MgYSn2 (P4/mmm) | PBEsol | compression modulus: 61 GPa
TiNbCN (P21/m) | PET-OMat-S (machine-learned potential) | compression modulus: 271 GPa
ScPtPdIn (F-43m) | PBEsol | compression modulus: 150 GPa
Nb5Cr (Cmmm) | SevenNet-l3i5 (machine-learned potential) | compression modulus: 171 GPa
Sc3HgGa2 (P4/mmm) | PBEsol | compression modulus: 86 GPa
VMoSi2 (Pmm2) | PET-MAD-S 1.6 (machine-learned potential) (remark: doubtful: it relaxed to a cell whose proportions differ from the given one's by over 8%) | compression modulus: 184 GPa
Ti6Sc2O (P-3m1) | MACE-MPA-0 (machine-learned potential) | compression modulus: 107 GPa
MnPt2 (Immm) | MACE-MPA-0 (machine-learned potential) (remark: not the ground state) | compression modulus: 189 GPa
TiPtCu4 (F-43m) | PET-MAD-S 1.6 (machine-learned potential) | compression modulus: 159 GPa
RbVOBr2Cl2 (C2) | PBEsol | compression modulus: 7 GPa
Cu2HfAs2 (P-3m1) | HSE06 | compression modulus: 113 GPa
Zr2VIn3 (R-3m) | HSE06 | compression modulus: 99 GPa
Nowotny–Juza lithium zinc phosphide | LDA | compression modulus: 77 GPa
SrAuO2 (P4/mmm) | PBEsol | compression modulus: 112 GPa
In6SbPTe4 (C2/m) | r2SCAN | compression modulus: 52 GPa
Ba2Cd2Au4ZnAg (C222) | MACE-MPA-0 (machine-learned potential) | compression modulus: 48 GPa